DFT results

compound & case & theory & remark & result \\
\hline
SiH2(NEt2)2 adsorbed on Si(100)-(2×1), with one NH2 and one H on each dimer, and every NH2 on the same side of the row & adsorbed as the whole molecule, 0.42 per square nanometre & HSE06-D3//r²SCAN+rVV10 & not checked against measurements & adsorption energy (negative if bound) -0.76 eV \\
TaF$_{5}$ precursor or reactant on an unpassivated monoclinic HfO$_{2}$($\bar{1}$11) surface & adsorbed as the whole molecule, 0.76 per square nanometre & ωB97M-V//r²SCAN+rVV10 & not checked against measurements; counts from the monomer, though the vapour can be largely dimers; at best metastable, as a reacted form is lower in r2SCAN+rVV10 & adsorption energy (negative if bound) -3.67 eV \\
aniline adsorbed on hydroxylated MgO(111), with 13.1 bridging OH per nm² & adsorbed as the whole molecule, 1.09 per square nanometre & rev-vdW-DF2//r²SCAN+rVV10 & not checked against measurements & adsorption energy (negative if bound) -0.48 eV \\
Si2Cl6 adsorbed on Si-terminated TaSi2(10-12) precovered with 6.5 Br per nm² & 1.53 nm² cell & RPBE//rev-vdW-DF2 & the same calculation in rev-vdW-DF2 missed its lab check on clean surfaces & adsorption energy (negative if bound) 0.35 eV; change in adsorption energy from the clean surface (positive if weaker) -0.07 eV \\
atomic Cl adsorbed on Si-terminated CoSi2(111) precovered with 0.7 iPr-dad per nm² & 1.49 nm² cell, iPr-dad: 1,4-diisopropyl-1,4-diazabutadiene & r²SCAN+rVV10//rev-vdW-DF2 & the same calculation in rev-vdW-DF2 missed its lab check on clean surfaces & adsorption energy (negative if bound) -3.35 eV \\
atomic N adsorbed on bare diamond(100), with symmetric dimers (2×1) & θ = 0.99 nm⁻² & HSE06-D3//r²SCAN+rVV10 & the same calculation in r2SCAN+rVV10 missed its lab check & adsorption energy (negative if bound) -4.02 eV; adsorption energy (against half a free N2 molecule) 0.89 eV \\
Rh(EtCp)(cod) adsorbed on Rh(100) & cod: 1,5-cyclooctadiene & RPBE//rev-vdW-DF2 & the same calculation in rev-vdW-DF2 missed its lab check; an adsorbed state has a lower form, perhaps behind a barrier & adsorption energy (negative if bound) 0.12 eV; formation energy (against Rh(s), CH4(g) and H2(g)) 17.48 eV \\
Ti(NMe2)4 adsorbed on bare hexagonal La2O3(0001) & adsorbed as the whole molecule, 0.83 per square nanometre & RPBE-D3//r²SCAN+rVV10 & not checked against measurements & adsorption energy (negative if bound) -1.51 eV \\
CH3 adsorbed on Al-terminated θ-CuAl2(001) precovered with 2.2 Me-amd per nm² & 1.83 nm² cell, Me-amd: N,N'-dimethylacetamidinate & r²SCAN+rVV10//rev-vdW-DF2 & the same calculation in rev-vdW-DF2 missed its lab check on clean surfaces; the layer has a lower arrangement that the search missed & adsorption energy (negative if bound) -2.19 eV \\
surface-bound Al(CH$_{2}$CHCH$_{2}$)(CH$_{3}$)$_{2}$ on aluminum-terminated NiAl(100) & - & rev-vdW-DF2 & this method missed its lab check & adsorption energy (negative if bound) -2.67 eV; formation energy (against Al(s), CH4(g) and H2(g)) 1.94 eV \\
Si$_{2}$H$_{6}$ on α-cristobalite SiO$_{2}$ (101) with 4.9 F per square nanometre & adsorbed as the whole molecule, 0.61 per square nanometre & rev-vdW-DF2//r²SCAN+rVV10 & not checked against measurements & adsorption energy (negative if bound) -0.28 eV \\
SiH2(NHtBu)2 adsorbed on Si0.5Ge0.5(100), with OH on each dimer's Si and H on its Ge, on alternate sides of the row & adsorbed as the whole molecule, 0.41 per square nanometre & RPBE-D3//r²SCAN+rVV10 & not checked against measurements; one random arrangement of the alloy & adsorption energy (negative if bound) -0.97 eV \\